Computed values

When MnZnSe2 (C2/m) (+2% biaxial strain in the (001) plane) is calculated with PBEsol+U, the max. atomic spin moment ms is 4.485 Bohr magnetons.